Task: estimate the r2SCAN+rVV10 result for one NO molecule in amorphous TiSi2O6 network (at one cell's bottleneck, in a ring of 3 Ti, 3 Si and 6 O atoms, centred 2.16 Å from the nearest atom of the undisturbed glass, closest contact N to O 2.32 Å, at the transition state) (remark: a learned potential made the glass; the search can miss sites where the gas takes an electron or reacts).
Answer: highest harmonic vibrational wavenumber of the guest in the rigid glass 1930 cm-1, harmonic wavenumber ν̃ of the 2nd highest guest mode in a rigid glass matrix 300 cm-1, harmonic vibrational frequency of the guest's 3rd highest mode with the glass atoms frozen 250 cm-1, 4th highest harmonic eigenfrequency of the guest with the glass immobilised 240 cm-1 and 5th highest harmonic eigenfrequency of the guest with the glass immobilised 180 cm-1

Q: What does r2SCAN+rVV10//rev-vdW-DF2 give for the reaction SiCl4* → SiCl3* + Cl* on Ni-terminated δ-Ni2Si(100) (axes b < a < c) precovered with 5.7 Cl per nm² (slab cell with a surface area of 1.05 nm²) (remark: the same calculation in rev-vdW-DF2 missed its lab check on clean surfaces' barriers; DFT didn't follow the whole path; the clean surface's value is doubtful)?
A: The coverage-induced shift of the transition-state energy from its clean-surface value, both relative to the gas phase is 0.63 eV.

Task: estimate the r2SCAN with semicore states result for an O atom (bonded to 1 Ga and 3 Zn at 1.89 to 2.08 Å) in amorphous Ga-Zn oxide (Ga:Zn = 1:1) (defect-free, quenched sample 4) (remark: such values missed their lab check; a learned potential made the glass).
Answer: nuclear quadrupole coupling constant C_Q of ¹⁷O -2.78 MHz

Q: What does LAK ΔSCF on r2SCAN geometries give for a Zn atom (neighbours O at 1.96, 1.98, 2.14 and 2.37 Å; H at 1.61 Å; nearest metal Ga at 2.65 Å; 1.61 Å from the defect) at an O vacancy holding one H (charge -1; as H on metal; the missing O was bonded to 2 In, 1 Ga and 1 Zn; nearest metals In at 1.8 Å, In at 2.2 Å, Ga at 2.4 Å, Zn at 2.8 Å and Zn at 3.4 Å) in a-In–Ga–Zn–O with cation ratio In:Ga:Zn = 2:1:3 (remark: not checked against measurements; a learned potential made the glass; it may ionize in a larger cell; metals trap two of the electrons, and in HSE06 such forms are almost never as stable as charge +1; includes a lasting rearrangement of the glass; without the cell's charged background, about 0.2 eV higher per unit of positive charge)?
A: The ΔE_B(Zn 2p) with respect to the pristine-film Zn average is 0.10 eV.

Q: What does r2SCAN+rVV10 give for one Ar atom in amorphous GeO2 network (at one cell's bottleneck, in a ring of 7 Ge and 7 O atoms, centred 1.51 Å from the nearest atom of the undisturbed glass, closest contact Ar to O 2.69 Å) (remark: a learned potential made the glass)?
A: The distance covered in the barrier-crossing hop is 4.4 Å, the maximum net host-atom displacement Δr_max for the jump is 0.9 Å, the migration energy E_m for that individual jump from its shallower side, computed with coarser settings is 0.67 eV and the activation energy for that single hop out of the deeper well (coarser computational settings) is 1.07 eV.

Q: What does rev-vdW-DF2 give for the band of the symmetric N-H stretch of weakly hydrogen-bonded NH2 bonded to two Hf (one mode per cell) at the reacting site after the step N-H* + MoO2Cl2 → N-MoO2Cl* + HCl on amine-functionalized monoclinic HfO2(001) (3.8 bridging NH2 per nm², 3.8 bridging OH per nm²) (1.1 nm² per periodic cell) (remark: such values missed their lab check in r2SCAN+rVV10; the product may have lower forms)?
A: The vibrational frequency in the harmonic approximation is 3347 cm-1.

Task: estimate the rev-vdW-DF2 result for an ordered monolayer of the sulfonic acid C10H5F17O3S (R-SO3H → RSO3* + ½ H2, R = 1H,1H,2H,2H-perfluorodecyl) on bare Pt(111) substrate (remark: not checked against measurements; a small difference, which magnifies errors; at one density or more, includes a rearrangement of the surface).
Answer: reaction energy per additional molecule as coverage goes from 3.00 to 3.75 nm⁻² (negative if favourable) -1.2 eV

Q: What does r2SCAN+rVV10 give for an individual iron adatom on the surface of monolayer 1T-PtSe2 (remark: may depend on the cell and k-mesh)?
A: The nearest-neighbor Se distance at the saddle point of the minimum-barrier hop is 2.32 Å, the elevation above the unadsorbed surface's outermost atom at the activated state of the easiest hop is 1.44 Å, the Bader charge at the transition state of the lowest-barrier hop is 0.63 e and the magnitude of the adatom's Hirshfeld spin moment at the transition state of the lowest-barrier hop is 3.22 Bohr magnetons.